When tetragonal CsMg4PAs2 (P4/mmm) is calculated with DFT-HSE06, the calculated smallest direct gap is 1.998 eV.

When monoclinic YSc2In2N5 (Cm) is calculated with DFT-r2SCAN, the calculated band gap is 1.61 eV.

When hcp Au (P63/mmc) (under uniaxial strain of -1% in the [11-20] direction) is calculated with DFT-HSE06, the calculated band gap is 0.00 eV. Experimentally, unstrained Au (Fm-3m) has a band gap of 0 eV (a metal, no gap).

When orthorhombic InCuSb2 (Cmmm) is calculated with PET-OMAD-S (machine-learned potential), the volume is 24.1 Å³ per atom.

When tetragonal RbMg4P3 (P4/mmm) is calculated with r2SCAN+D4, the electron effective mass is 0.39 electron masses.

We ran DFT-r2SCAN on rhombohedral ordered In0.4Al0.6N (R-3m) (at a pressure of 5 GPa) and found that its change in volume is -2.025 %.

We ran DFT-HSE06 on monoclinic KZrPO5 (C2/c) (lattice fixed to that of AgZrPO5) and found that its calculated smallest direct gap is 5.711 eV.

When Sc2TiNbGe2 (P-4m2) is calculated with DFT-PBEsol, the density of states within about 0.2 eV of the Fermi level is 0.879 states/eV per atom.

We ran DFT-HSE06 on Pb3PtS7Te (R3m) (on the lattice of Sn3PtS7Te) and found that its calculated smallest direct gap is 0.484 eV.

When tetragonal LaPt2Cu2 (P4/mmm) is calculated with DFT-HSE06, the volume is 18.7 Å³ per atom.

When orthorhombic ordered Cd0.25Hg0.75Se0.25Te0.75 (Amm2) is calculated with DFT-r2SCAN (remark: without LO-TO splitting), the highest zone-center phonon is 155 cm⁻¹.

When rhombohedral ordered Rb0.8K0.2H (R-3m) is calculated with DFT-r2SCAN, the lowest optical phonon at the zone centre (negative if imaginary) is 34.08 cm⁻¹, the mean electronic relative permittivity is 2.632, the long-wavelength refractive index (mean over directions) is 1.622 and the birefringence (extraordinary less ordinary index) is 0.001.

We ran DFT-HSE06 on α′-Ag3In (uniaxial ε_[111] = +1%, ε_⊥ = 0) and found that its density of states within about 0.2 eV of the Fermi level is 0.246 states/eV per atom and its mean Fermi velocity is 14.16 10⁵ m/s.

We ran PET-OMat-S (machine-learned potential) on trigonal NbV3CN3 (P3m1) and found that its elastic constant C44 is 178.4 GPa, its Poisson's ratio (Hill average) is 0.225, its longitudinal speed of sound in a polycrystal is 9.646 km/s, its transverse speed of sound in a polycrystal is 5.743 km/s and its elastic Debye temperature is 896.4 K.

We ran DFT-PBEsol on LuScS2O6ClF (Pm) and found that its bulk modulus is 51 GPa.

When monoclinic ordered BeSnP1.5Sb0.5 (C2) is calculated with DFT-r2SCAN, the volume is 21.7 Å³ per atom.

We ran SOGGA on rhombohedral Cs2K2ZnBi2 (R-3m) and found that its volume is 47.2 Å³ per atom.

When tetragonal RePt3 (I4/mmm) is calculated with DFT-PBEsol, the lowest optical phonon at the zone centre (negative if imaginary) is 119.8 cm⁻¹, the resistivity from phonons at 300 K (in the basal plane) is 8.187 μΩ cm, the resistivity from phonons at 300 K (along c) is 19.05 μΩ cm, the electron-phonon coupling constant λ is 0.303 and the electrons' mean free path at 300 K is 8.116 nm.

When monoclinic HgTl2PbBr4 (C2/m) (-0.75% (010) biaxial strain) is calculated with DFT-r2SCAN, the longest distance from Tl to its first shell of neighbours is 3.511 Å and the strain normal to the (010) plane is 0.785 %.

When orthorhombic CaNiPt2Al2 (Cmmm) is calculated with GAM, the bulk modulus is 118 GPa.

We ran DFT-HSE06 on Zn4SSe2Te (P4/mmm) and found that its calculated band gap is 0.00 eV.

When tetragonal CaLa2Cd3 (P4/mmm) (lattice fixed to that of CaLa2Zn3) is calculated with DFT-r2SCAN (remark: without LO-TO splitting), the highest zone-center phonon is 190 cm⁻¹.

When tetragonal Y2LuFeO (P4/mmm) (at a pressure of 15 GPa) is calculated with PBEsol+DMFT, the largest lasting moment of a d shell in the paramagnet is 1.890 μB, the largest instantaneous moment of a d shell is 2.431 μB and the mass enhancement of the quasiparticles is 3.271.

When YP5 (P21/m) (-0.8% uniaxial strain along [010]) is calculated with r2SCAN+D3(BJ)-ATM, the energy relative to the unstrained cell is 0.655 meV/atom and the uniaxial stress, positive in tension is -1.298 GPa.